DFT results

Crystal & Symmetry & System & Method & Remark & Result \\
\hline
Cr(CO)6 adsorbate on the clean (111) surface of iridium & - & non-dissociative adsorption, θ = 0.98 nm⁻² & rev-vdW-DF2 & the same calculation in r2SCAN+rVV10 missed its lab check; at best metastable, as a reacted form is lower in r2SCAN+rVV10 & adsorption energy E_ads (negative = exothermic) -0.35 eV \\
amorphous In-Ga-Zn oxide (In:Ga:Zn = 1:3:6) & - & Zn atom (bonded to 4 O; 3.97 Å from the defect) at interstitial H (charge -1; as H on metal; nearest metals Zn at 1.6 Å, Zn at 1.7 Å, Ga at 2.3 Å, Zn at 2.8 Å and In at 3.1 Å) & LAK on r²SCAN geometries & such values missed their lab check; a learned potential made the glass; usually not the lowest form at this charge & zinc-67 quadrupolar coupling C_Q -26.5 MHz \\
the reaction CNH2* → NH2* + C* on W(110) & - & - & harmonic transition-state theory on r²SCAN+rVV10//rev-vdW-DF2 & the same calculation in rev-vdW-DF2 missed its lab check on barriers & log10 of the forward rate coefficient in s⁻¹ at 200 °C 4.0; log10 of the forward rate coefficient in s⁻¹ at 300 °C 5.7; log10 of the forward rate coefficient in s⁻¹ at 400 °C 6.8; log10 of the site-normalized backward rate constant in s⁻¹ at unit coverages, 300 °C -3.4 \\
SiBCN glass (H atomic fraction 8%, model stoichiometry Si28B24N54C8H10) & - & one Kr atom, min.-energy site, 1 cell, d(center–nearest atom) = 2.99 Å in pristine glass, min. contact d(Kr···H) = 2.99 Å & r²SCAN on r²SCAN+rVV10 geometries & not checked against measurements; the glass is a bond-switching model & E(host + dissolved gas) − E(host) − E(free gas) 0.00 eV \\
a-Al2O3 (7.2 OH/nm²) & - & surface O atom (bonded to H and Al, and to Al of the adsorbate; 0.5 Å below the adsorbate-free surface's top heavy atom) beside intact adsorbed AlMeCl2, at a coverage of 0.90/nm² & r²SCAN on r²SCAN+rVV10 geometries & one small patch, and a learned potential made the glass; the surface is metastable, as it has a lower form & ground-state partial charge on O from Bader analysis -1.51 e; final-state partial charge on O from Bader analysis, including the charge of the core hole -0.91 e \\
reactant complex of the gas-phase reaction Hf(CH3O)3Cp + Si(NH2)4 → Hf(CH3O)3(NH2) + Si(NH2)3(cyclo[CHCHCHCHCH]) & - & singlet; second reactant: a molecular model of an amino group; surface modeled: silicon nitride & ωB97M-V//ωB97X-D3(BJ) & not checked against measurements & 298 K enthalpy referenced to the isolated reactants -59.2 kJ/mol \\
an isolated pair of neutral Si and Ge atoms & - & lowest electronic state found, head-on collision, by centre-of-mass energy & scalar-relativistic MP2 & not checked against measurements & minimum internuclear distance at a collision energy of 1 eV 1.660 angstrom; minimum internuclear distance at a collision energy of 3 eV 1.579 angstrom; minimum internuclear distance at a collision energy of 10 eV 1.412 angstrom; minimum internuclear distance at a collision energy of 30 eV 1.186 angstrom; minimum internuclear distance at a collision energy of 100 eV 0.909 angstrom; minimum internuclear distance at a collision energy of 300 eV 0.693 angstrom \\
low-density a-InGaZnO4 model with ρ = 4.75 g·cm⁻³ & - & Zn atom (bonded to 4 O; 3.67 Å from the defect) at an O vacancy (charge +2; the missing O was bonded to 1 In and 1 Ga; nearest metals In at 2.4 Å, Ga at 2.5 Å, In at 3.0 Å, Ga at 3.3 Å and Zn at 3.3 Å) & r2SCAN meta-GGA & such values missed their lab check; a learned potential made the glass; includes a lasting rearrangement of the glass & zinc-67 quadrupolar coupling C_Q 19.0 MHz; asymmetry parameter of the nuclear quadrupole interaction 0.39 \\
gas-phase ion-pair formation e⁻ + AlCl2(dmp) → AlCl2⁻ + dmp⁺ (rearranged) + e⁻ & - & dmp: 3-dimethylaminopropyl & B2GP-PLYP-D3(BJ)//ωB97X-D3(BJ) & not checked against measurements & reaction threshold energy from thermochemistry at 0 K 7.42 eV \\
Ru(CH3)(CO)2 on Ru(0001) & - & - & rev-vdW-DF2 & - & shortest Ru(adsorbate)–Ru(surface) bond length 2.52 angstrom; shortest interfacial C–Ru bond, adsorbate C to surface Ru 2.02 angstrom; shortest interfacial O–Ru bond, adsorbate O to surface Ru 2.24 angstrom; longest intra-adsorbate Ru-C bond length 2.07 angstrom; longest intra-adsorbate C-H bond length 1.10 angstrom; longest intra-adsorbate C-O bond length 1.25 angstrom \\
Cl-terminated Si0.5Ge0.5(100)-(2×1) surface with one Cl per dimer atom & - & etch step (*Si)2(*SiCl)GeCl + H(g) → (*Si)2GeHCl + *SiCl• (H• breaking the Ge-Si dimer bond, from the Ge side), Ge site with initial d(Ge–Cl) = 2.16 Å and d(Ge–Si) = 2.40, 2.41, 2.46 Å, 1.22 nm² supercell & r²SCAN+rVV10 & not checked against measurements; one random arrangement of the alloy & product energy relative to the isolated reactants, at the most favourable site found -1.15 eV \\
gaseous methoxo(methyl)bis(methylcyclopentadienyl)zirconium (Zr(MeCp)2Me(OMe)) & - & Zr atom (bonded to O and 11 C), in the isolated-molecule limit & r²SCAN ΔSCF on r²SCAN+rVV10 geometries & its lab check passed, but lacked some of these elements; less sure for a transition metal in a compound & Zr 3d5/2 XPS peak shift in binding energy, referenced to Zr with 4 bonded Cl neighbours in ZrCl4 vapour -3.55 eV; ΔBE_initial(Zr 3d5/2) vs. Zr bonded to 4 Cl in ZrCl4(g) -2.95 eV; final-state component ΔE_final of the Zr 3d5/2 shift from Zr bonded to 4 Cl in ZrCl4 gas -0.60 eV \\
gaseous NEtMe⁻ & - & singlet, anion of: ethylmethylaminyl radical & ωB97X-D3(BJ) & - & shortest C–H bond distance 1.095 angstrom; largest bond distance r(C–H) 1.131 angstrom; bonded C–C distance 1.529 angstrom; shortest C–N bond distance 1.410 angstrom; largest bond distance r(C–N) 1.416 angstrom \\
two-HF pathway for Ge–O cleavage in the Ge(OH)3-OGe(OH)3 model of GeO2 in aqueous solution & - & with 3 extra water molecules treated explicitly, 1 mol L⁻¹ preassembled etchant, via an associative pathway & r²SCAN-D4/SMD//B3LYP-D4 & this method missed its lab check; in ωB97M-V/SMD it lies below a neighboring minimum, so is no barrier from that side & ΔG‡(TS2, H transfer) measured from the separated reactants at 25 °C 2.9 kJ/mol \\
a-InZnO (In:Zn = 1:2) & - & Zn atom (bonded to 4 O at 1.90 to 2.05 Å), pristine structure from quench run 1 & HSE06 on r²SCAN geometries & such values missed their lab check; a learned potential made the glass & zinc-67 quadrupolar coupling C_Q -29.2 MHz \\
wurtzite GaN with Nd on 25% of the cation sites & - & stress-free, one quasi-random Ga36Nd12N48 cell & DFT-LDA & not checked against measurements & a-axis length 3.334 angstrom; c-axis lattice parameter 5.313 angstrom \\
pristine Co(0001) & - & ordered monolayer of the phosphonic acid C11H23O3P (R-PO(OH)2 → RPO3H* + ½ H2, R = undec-10-enyl) & optB88-vdW on rev-vdW-DF2 geometries & this kind of calculation missed its lab check & surface coverage that minimizes the energy per molecule (out of 3.17, 3.81 and 4.76) 4.76 molecules/nm² \\
Al(EtCp) adsorbed on Al/Ir-terminated IrAl(110) & - & - & detailed balance with unit sticking on r²SCAN+rVV10//rev-vdW-DF2 & the same calculation in rev-vdW-DF2 missed its lab check on binding energies & log10 of the thermal desorption rate constant k_des in s⁻¹ at 200 °C -25.3; log10 of the thermal desorption rate constant k_des in s⁻¹ at 300 °C -17.8; log10 of the thermal desorption rate constant k_des in s⁻¹ at 400 °C -12.5 \\
isolated Mg⁰–Al⁰ atom pair & - & lowest-lying state found, unrestricted orbitals & scalar-relativistic LDA & unlike r2SCAN's & Nα − Nβ at R = 2 Å 1 \\
hydrogenated amorphous carbon (a-C:H) with 36% H (modelled as C96H54) & - & one HCl molecule, at one cell's bottleneck, in a ring of 27 C atoms, centred 1.48 Å from the nearest atom of the undisturbed glass, closest contact H to C 1.45 Å, at the transition state & r²SCAN+rVV10 & the glass is a bond-switching model; for the intact gas, which may also react with the glass & total Bader charge of the molecule -0.13 e; intramolecular bond length 1.348 angstrom; maximum host-atom displacement 0.89 angstrom; E_strain (glass) 1.13 eV \\
ZrAl & Cmcm & jump of one host Zr atom into a neighboring Zr vacancy, 4.27 Å jump with fractional vector 0, 0, 1 & RPBE + a wind-force scattering model & the same calculation in r2SCAN missed its lab check; may depend on the cell's size; its sign is often wrong in transition metals & electron-wind coefficient K = Z*_wind ρ for current along the jump (negative for a push along the electron flow) -363 μΩ cm \\
Sn-N bond breaking by aqueous HF etchant on surface-oxidized Sn nitride (surface cluster model Sn(OH)3-NHSn(OH)3) & - & 3 additional explicit water molecules, 1 M etchant, pathway in which the metal first binds the incoming group & ωB97M-V/C-PCM//B3LYP-D4 & this method missed its lab check; the metal has fewer neighbors than in many solids, so may react far more easily than its film; the metal may hold too few waters; ωB97M-V's barriers on metals are below measured ones; forms with a further bridge, which can be much lower, were left out & free energy of activation ΔG_act (25 °C, max. rise from reactants or any prior minimum) 53.7 kJ/mol; log10(k_Eyring/s⁻¹) per bond at 25 °C with 1 mol/L etchant 3.4 \\
F-terminated Si(100)-(2×1), one F per dimer atom & - & etch step (*Ge)SiF3 + F(g) → *Ge• + SiF4(g) (F• breaking the last Si-Ge back bond, from the Si side; once the site has reacted with 2 F2; Ge in place of two of the site's Si neighbours), simulation cell with a 1.18 nm² cross-section parallel to the surface & RPBE//r²SCAN+rVV10 & not checked against measurements; other bonds change too & reaction energy from the separated reactants to the separated products -5.20 eV; energy change from the separated reactants to the products as adsorbed, desorption not included -4.92 eV; energy to desorb the gaseous product -0.28 eV \\
gas-phase ion-pair formation e⁻ + SnHEt3 → SnHEt2⁻ + C2H5⁺ + e⁻ & - & - & PBE0-D3(BJ)//ωB97X-D3(BJ) & not checked against measurements & reaction threshold energy from thermochemistry at 0 K 9.22 eV \\